DFT results

Q: What does r²SCAN+rVV10 give for perovskite SrHfO₃ with 1 Bi and 1 Li both substituting for Sr per 8 formula units (Pm-symmetry configuration, lowest in energy of those found, stress σ = 0, pseudocubic directions with c ≥ b ≥ a) (remark: not checked against measurements; includes local shifts around the defects)?
A: The average a-axis polar displacement of hafnium atoms is 0.054 Å, the average Hf polar off-centering along b is 0.030 Å and the average c-axis polar displacement of hafnium atoms is 0.000 Å.